Simulation summary

crystal	case	theory	remark	harmonic vibrational wavenumber ν̃ [cm⁻¹]	harmonic frequency of the deuterated isotopologue (D replacing H) [cm⁻¹]
(101)-oriented alpha-cristobalite SiO2 with 4.9 Q3 Si-OH surface sites per nm²	band of the symmetric Si-C stretch of CH3 bonded to Si (mixed with the symmetric Si-O stretch of O bonded to two Si; one mode per cell) at the reacting site before the step O-SiMe3* + Al2Me6 → O-Al2Me5* + SiMe4 (earlier: SiMe3(NMe2) binds at O-H and loses NMe2 as HNMe2), 1.6 nm² cell	r2SCAN+rVV10	such values missed their lab check in r2SCAN+rVV10; less sure, as it couples to atoms that were held	600	545